Calculated properties

compound & space group & system & theory & remark & result & experiment \\
\hline
monoclinic InSb$_3$STe$_5$ & Cm, No. 8 & freestanding sheet, 1 layer & vdW-DF3-opt2 & doubtful & ionization potential 5.3 eV & - \\
cubic intermetallic Nb$_3$Mo$_5$ & Im-3m, No. 229 & - & SCAN+rVV10 & - & volume per atom 16 Å³/atom & - \\
orthorhombic Zn$_4$STe$_3$ & Amm2, No. 38 & neutral Te-on-Zn antisite (TeZn) (next to 1 S and 3 Te), 32-atom cell & HSE06 & - & mean radial shift ⟨Δr⟩ of the defect's first neighbours (negative if inward) 0.285 Å; displacement d$_{max}$ of the most displaced host atom 0.666 Å & - \\
BaMg5Pt2 & Immm & - & SevenNet-l3i5 (machine-learned potential) & - & volume per atom 24 Å³/atom & - \\
triclinic Sn$_8$Ge$_7$Si & P1, No. 1 & P substitutional on Ge (PGe) (site 6 of 7), 1 in 14 & PBEsol & - & average DOS within approximately ±0.4 eV of the Fermi level 0.177 states/eV per atom & - \\
spinel titanium disulfide & - & - & SOGGA & - & formation energy per atom -1.3 eV per atom & TiS2 (α, P-3m1): formation enthalpy -97.3 kcal/mol (298 K) \\
tetragonal magnesium yttrium selenide (MgY$_2$Se$_3$) & I4/mmm, No. 139 & (110) slab, 11.2 Å film & r2SCAN & - & surface energy 0.5 J/m² & - \\
tetragonal gadolinium copper germanide (GdCu$_2$Ge$_2$) & I4/mmm, No. 139 & (100) slab, 4.0 Å film & HSE06 & - & spin polarisation of the electronic states near the Fermi level -5.50 %; maximum site-projected spin moment 7.129 Bohr magnetons & - \\
triclinic intermetallic WAl$_4$ & P1, No. 1 & Pb substitutional on W (PbW) (11-fold site), 1 in 6 & HSE06 & doubtful: it includes the strain energy of another functional's geometry & energy of substitution 3.4 eV & - \\
iron(III) oxide & - & slab cut parallel to the (100) plane, about 10 Å thick & r2SCAN & doubtful & work function Φ 5.0 eV & - \\
orthorhombic strontium platinum hydride (Sr$_2$PtH$_6$) & Cmce, No. 64 & (110) slab, 10.3 Å film & PBEsol & - & calculated energy band gap 1.7 eV & - \\
BaIrS2 & Cmcm & - & HSE06 & doubtful: it includes the strain energy of another functional's geometry & formation energy per atom -1.3 eV per atom & - \\
BaNiSn & P213 & (001) surface, 3.4 Å film & PBEsol & doubtful & average DOS within approximately ±0.2 eV of the Fermi level 1.148 states/eV per atom & - \\
Zn2GeTe4 & I-42m & (101) surface, 10.6 Å film & PET-OMAD-S (machine-learned potential) & - & surface energy 0.3 J/m² & - \\
Pb3CdSSe3 & Cm & (010) surface, 8.4 Å film & HISS & - & electron affinity 3.1 eV & - \\
monoclinic intermetallic MnPt$_6$Ni$_5$ & P2/m, No. 10 & (001) slab, 12.9 Å film & HSE06 & doubtful: it includes the strain energy of another functional's geometry & surface energy 1.4 J/m² & - \\
intermetallic Ir$_2$CoZn & - & slab cut parallel to the (110) plane, about 8 Å thick, with Ru for the outermost Co & HSE06 & - & average DOS within approximately ±0.2 eV of the Fermi level 0.404 states/eV per atom; spin polarisation of the electronic states near the Fermi level -28.90 %; maximum site-projected spin moment 2.208 Bohr magnetons & - \\
SrYAu2Zn2 & P-3m1 & (11-20) surface, 6.8 Å film & r2SCAN & - & mean NN distance 2.756 Å; slab thickness d between the centres of the outermost atoms 4.747 Å; minimum distance between any two atoms 2.565 Å & - \\
monoclinic tritin tetroxide & P2$_1$/c, No. 14 & Pt substitutional on Sn (PtSn) (6-fold site), 1 in 12 & r2SCAN+rVV10 & - & energy of substitution 4.0 eV & - \\
hexagonal magnesium hafnium indium nitride (MgHf$_4$InN$_2$) & P-6m2, No. 187 & (11-20) slab, 4.8 Å film & PET-OMat-S (machine-learned potential) & - & surface energy 1.6 J/m² & - \\
tetragonal titanium tungsten germanide (Ti$_2$WGe$_2$) & P4/mbm, No. 127 & neutral interstitial N atom (N$_{i}$), 30-atom cell & PBEsol & - & average DOS within approximately ±0.4 eV of the Fermi level 0.544 states/eV per atom & - \\
rhombohedral Y$_8$GeP$_3$Te$_4$ & R-3m, No. 166 & I substitutional on Te (ITe) (site 1 of 2), 1 in 8 & r2SCAN+rVV10 & - & energy of substitution 0.8 eV & - \\
monoclinic lanthanum niobium oxide (LaNb$_2$O$_6$) & C2/m, No. 12 & - & PBEsol & - & elastic-constant Debye temperature T$_D$ 457.6 K & - \\
tetragonal SnZnCuNaS$_4$ & I-4, No. 82 & - & r2SCAN & - & shear modulus (VRH average) 19.48 GPa; E$_{VRH}$ 52.54 GPa; enthalpy of mixing ΔH$_{mix}$ from the I-42m end members Na$_2$ZnSnS$_4$ and Cu$_2$ZnSnS$_4$ 29.52 meV atom⁻¹; Poisson's ratio (Voigt–Reuss–Hill average) 0.349; longitudinal sound speed in the polycrystalline material 4.731 km s⁻¹; shear sound speed (polycrystalline) 2.280 km s⁻¹ & - \\